{"compound": "FrRbS", "space_group": "P-62m", "system": "(11-20) surface", "method": "HSE06, as a correction to r2SCAN+rVV10", "ionisation potential at the HSE06 level [eV]": 2.54, "E_vac − E_CBM (HSE06, most stable face) [eV]": 0.03}
{"compound": "BiMgSbO6", "space_group": "P42nm, no. 102", "system": "(1 1 0) face", "method": "HSE06, as a correction to r2SCAN+rVV10", "ionisation potential at the HSE06 level [eV]": 9.09, "electron affinity χ calculated with HSE06 [eV]": 7.23}
{"compound": "Cs3CaMgZnAs3", "space_group": "Aem2", "system": "(100) surface", "method": "HSE06, as a correction to r2SCAN+rVV10", "ionisation potential at the HSE06 level [eV]": 1.74, "E_vac − E_CBM (HSE06, most stable face) [eV]": 0.04}
{"compound": "Ag2HfCl6", "space_group": "R-3, no. 148", "system": "(0001) face", "method": "HSE06, with the vacuum from r2SCAN+rVV10", "ionisation potential at the HSE06 level [eV]": 8.17, "E_vac − E_CBM (HSE06, most stable face) [eV]": 3.62}
{"compound": "CsYZnTe3", "space_group": "Cmcm, no. 63", "system": "(0 1 0) face", "method": "HSE06, as a correction to r2SCAN+rVV10", "ionisation potential at the HSE06 level [eV]": 2.91, "E_vac − E_CBM (HSE06, most stable face) [eV]": 0.93}
{"compound": "Sc2ZrO5", "space_group": "C2/c, no. 15", "system": "(1 0 -1) face, against: GaAs", "method": "HSE06, as a correction to r2SCAN", "remark": "about 0.6 eV more on a face of like energy", "ionisation potential at the HSE06 level [eV]": 7.97, "electron affinity χ calculated with HSE06 [eV]": 2.42}
{"compound": "2H-LiNbS2", "space_group": "P63/mmc", "system": "(11-20) surface, against: TiO2", "method": "HSE06, with the vacuum from r2SCAN+rVV10", "ionisation potential at the HSE06 level [eV]": 4.15, "electron affinity χ calculated with HSE06 [eV]": 3.01}
{"compound": "Cu2CdSiSe2S2", "space_group": "C2, no. 5", "system": "(1 0 0) face", "method": "HSE06, as a correction to r2SCAN+rVV10", "ionisation potential at the HSE06 level [eV]": 5.44, "electron affinity χ calculated with HSE06 [eV]": 3.53}
{"compound": "Mg4CdS5", "space_group": "C2/m", "system": "(101) surface, against: water", "method": "HSE06, as a correction to r2SCAN+rVV10", "ionisation potential at the HSE06 level [eV]": 5.71, "electron affinity χ calculated with HSE06 [eV]": 2.69}
{"compound": "Li2SiTeSe2", "space_group": "Cmc21, no. 36", "system": "(1 0 0) face, against: water", "method": "HSE06, as a correction to r2SCAN+rVV10", "ionisation potential at the HSE06 level [eV]": 5.90, "electron affinity χ calculated with HSE06 [eV]": 3.07}
{"compound": "ScClF2", "space_group": "Cmmm, no. 65", "system": "(1 0 0) face", "method": "HSE06, as a correction to r2SCAN+rVV10", "remark": "about 0.8 eV less on a face of like energy", "ionisation potential at the HSE06 level [eV]": 10.03, "E_vac − E_CBM (HSE06, most stable face) [eV]": 4.52}
{"compound": "Ga3W2S7", "space_group": "P-6, no. 174", "system": "(0001) face, against: water", "method": "HSE06, as a correction to r2SCAN+rVV10", "ionisation potential at the HSE06 level [eV]": 5.70, "electron affinity χ calculated with HSE06 [eV]": 3.71}
{"compound": "Cs8As2Se9", "space_group": "P-1, no. 2", "system": "(0 1 -1) face", "method": "HSE06, as a correction to r2SCAN+rVV10", "ionisation potential at the HSE06 level [eV]": 4.00, "E_vac − E_CBM (HSE06, most stable face) [eV]": 1.78}
{"compound": "LiCd2InS4", "space_group": "P2/m, no. 10", "system": "(0 0 1) face, atoms: as cut", "method": "HSE06, as a correction to r2SCAN+rVV10", "ionisation potential at the HSE06 level [eV]": 6.80, "electron affinity χ calculated with HSE06 [eV]": 4.42}
{"compound": "BaSrCuGaO3Se", "space_group": "P4/nmm, no. 129", "system": "(0 0 1) face", "method": "HSE06, as a correction to r2SCAN+rVV10", "ionisation potential at the HSE06 level [eV]": 2.23, "E_vac − E_CBM (HSE06, most stable face) [eV]": 0.54}
{"compound": "Fr3SbTe3", "space_group": "R3m", "system": "(11-20) surface", "method": "HSE06, as a correction to r2SCAN+rVV10", "remark": "about 1.4 eV more on a face of like energy", "ionisation potential at the HSE06 level [eV]": 3.07, "electron affinity χ calculated with HSE06 [eV]": 1.19}
{"compound": "SbAsO5", "space_group": "C2, no. 5", "system": "(1 0 0) face", "method": "HSE06, as a correction to r2SCAN+rVV10", "ionisation potential at the HSE06 level [eV]": 8.78}
{"compound": "NdRhO3", "space_group": "P21/m, no. 11", "system": "(1 0 0) face", "method": "HSE06, as a correction to r2SCAN+rVV10", "remark": "about 1.9 eV less on a face of like energy; 4f levels left out", "ionisation potential at the HSE06 level [eV]": 5.36, "E_vac − E_CBM (HSE06, most stable face) [eV]": 2.91}
{"compound": "ZnReO3F3", "space_group": "Pmn21, no. 31", "system": "(0 1 0) face", "method": "HSE06, as a correction to r2SCAN+rVV10", "ionisation potential at the HSE06 level [eV]": 9.76, "E_vac − E_CBM (HSE06, most stable face) [eV]": 5.09}
{"compound": "AlAsO4", "space_group": "P2/c", "system": "(010) surface", "method": "HSE06, with the vacuum from r2SCAN", "ionisation potential at the HSE06 level [eV]": 10.11, "electron affinity χ calculated with HSE06 [eV]": 5.43}
{"compound": "CuIn4SbF20", "space_group": "P-1", "system": "(001) surface", "method": "HSE06, as a correction to r2SCAN+rVV10", "ionisation potential at the HSE06 level [eV]": 12.38, "E_vac − E_CBM (HSE06, most stable face) [eV]": 9.19}
{"compound": "Ti2WO7", "space_group": "P21/m, no. 11", "system": "(0 0 1) face", "method": "HSE06, as a correction to r2SCAN+rVV10", "ionisation potential at the HSE06 level [eV]": 9.93, "E_vac − E_CBM (HSE06, most stable face) [eV]": 6.97}
{"compound": "SrSeO3", "space_group": "P21/m, no. 11", "system": "(0 0 1) face", "method": "HSE06, as a correction to r2SCAN+rVV10", "remark": "about 0.5 eV more on a face of like energy", "ionisation potential at the HSE06 level [eV]": 6.37, "electron affinity χ calculated with HSE06 [eV]": 1.26}
{"compound": "Y2Hf2O7 pyrochlore", "system": "(2 1 1) face, against: InP", "method": "HSE06, as a correction to r2SCAN", "ionisation potential at the HSE06 level [eV]": 5.78, "electron affinity χ calculated with HSE06 [eV]": 0.99}
{"compound": "GaGeO2(AsO4)", "space_group": "C2, no. 5", "system": "(1 0 0) face", "method": "HSE06, as a correction to r2SCAN+rVV10", "remark": "a learned potential puts a cut that couldn't be used 0.86 J/m² lower", "ionisation potential at the HSE06 level [eV]": 9.21, "E_vac − E_CBM (HSE06, most stable face) [eV]": 4.24}
{"compound": "Li2Cr2O7", "space_group": "P21/c, no. 14", "system": "(1 0 0) face", "method": "HSE06, as a correction to r2SCAN+rVV10", "remark": "about 0.4 eV less on a face of like energy", "ionisation potential at the HSE06 level [eV]": 9.52, "E_vac − E_CBM (HSE06, most stable face) [eV]": 5.59}
{"compound": "BeCrO4", "space_group": "I-4, no. 82", "system": "(1 0 0) face", "method": "HSE06, as a correction to r2SCAN+rVV10", "ionisation potential at the HSE06 level [eV]": 9.93, "E_vac − E_CBM (HSE06, most stable face) [eV]": 5.84}
{"compound": "ordered Hf0.5Zr0.5O2", "space_group": "P-1, no. 2", "system": "(1 1 -1) face, against: InP", "method": "HSE06, as a correction to r2SCAN", "ionisation potential at the HSE06 level [eV]": 7.89, "electron affinity χ calculated with HSE06 [eV]": 2.52}
{"compound": "Rb3Mg2ZnAs3", "space_group": "Cmme, no. 67", "system": "(0 0 1) face", "method": "HSE06, as a correction to r2SCAN+rVV10", "ionisation potential at the HSE06 level [eV]": 1.67, "E_vac − E_CBM (HSE06, most stable face) [eV]": -0.13}
{"compound": "Cd(OH)Cl", "space_group": "P-3m1, no. 164", "system": "(0001) face", "method": "HSE06, as a correction to r2SCAN+rVV10", "ionisation potential at the HSE06 level [eV]": 8.82, "E_vac − E_CBM (HSE06, most stable face) [eV]": 5.36}
{"compound": "Sn3(SO4)2(SeO4)4", "space_group": "P-1, no. 2", "system": "(0 0 1) face", "method": "HSE06, as a correction to r2SCAN+rVV10", "ionisation potential at the HSE06 level [eV]": 10.64, "E_vac − E_CBM (HSE06, most stable face) [eV]": 6.24}
{"compound": "BaCu2TiS4", "space_group": "P21/c, no. 14", "system": "(0 1 0) face", "method": "HSE06, as a correction to r2SCAN+rVV10", "ionisation potential at the HSE06 level [eV]": 4.94, "E_vac − E_CBM (HSE06, most stable face) [eV]": 2.50}